- Co$_{2}$AuO$_{4}$H (space group R$\bar{3}$m, No. 166): r²SCAN+U B$_{0}$ 222 GPa
- Cs$_{6}$InGaSb$_{4}$ (space group P2$_{1}$/m, No. 11): r²SCAN B$_{0}$ 11 GPa
- Mg2TaN2 (space group P-3m1): r²SCAN+rVV10 B$_{0}$ 145 GPa
- RuSi$_{2}$Se$_{2}$ (space group P2$_{1}$/c, No. 14): r²SCAN+rVV10 B$_{0}$ 121 GPa
- Li$_{3}$Ti$_{4}$Ir$_{4}$CuSi$_{4}$ (space group P$\bar{4}$3m, No. 215): r²SCAN B$_{0}$ 191 GPa
- CuPd4O5 (space group C2/c): r²SCAN+U B$_{0}$ 177 GPa
- Ho$_{5}$CuBi$_{3}$ (space group P6$_{3}$/mcm, No. 193): r²SCAN B$_{0}$ 67 GPa
- GeAs$_{2}$S (space group Pmn2$_{1}$, No. 31): r²SCAN+rVV10 B$_{0}$ 31 GPa
- Li$_{2}$AcAlS$_{4}$ (space group P3$_{1}$21, No. 152): r²SCAN B$_{0}$ 50 GPa
- MoGaAl$_{4}$ (space group P6$_{3}$22, No. 182): r²SCAN B$_{0}$ 129 GPa
- Y$_{4}$CuTe$_{4}$ (space group Pnma, No. 62): r²SCAN B$_{0}$ 57 GPa
- MgPd$_{3}$O$_{7}$ (space group R$\bar{3}$, No. 148): r²SCAN B$_{0}$ 96 GPa
- PrNi2Si2 (space group I4/mmm): r²SCAN B$_{0}$ 133 GPa
- LiFe$_{2}$GaRh$_{2}$O$_{8}$ (space group P4$_{3}$2$_{1}$2, No. 96): r²SCAN+U B$_{0}$ 184 GPa
- LiMgAu$_{2}$Sn$_{2}$ (space group P$\bar{4}$m2, No. 115): GGA-PBEsol B$_{0}$ 70 GPa
- TaMo2 (space group Cmcm): r²SCAN B$_{0}$ 252 GPa
- La$_{4}$MgPd (space group F$\bar{4}$3m, No. 216): GGA-PBEsol B$_{0}$ 43 GPa
- CsKIn$_{2}$Sb$_{8}$ (space group Pmn2$_{1}$, No. 31): r²SCAN+rVV10 B$_{0}$ 24 GPa
- CsKI$_{2}$ (space group P4/mmm, No. 123): r²SCAN+rVV10 B$_{0}$ 12 GPa
- BeAlB (space group F$\bar{4}$3m, No. 216): r²SCAN B$_{0}$ 146 GPa
- Cd$_{4}$SeS$_{3}$ (space group P$\bar{4}$3m, No. 215): r²SCAN B$_{0}$ 58 GPa
- TcGe (space group P2$_{1}$3, No. 198): r²SCAN B$_{0}$ 209 GPa
- TiW$_{2}$O$_{6}$F$_{3}$ (space group P3m1, No. 156): GGA-PBEsol B$_{0}$ 165 GPa
- SnTa$_{2}$MoS$_{6}$ (space group P6$_{3}$22, No. 182): GGA-PBEsol B$_{0}$ 73 GPa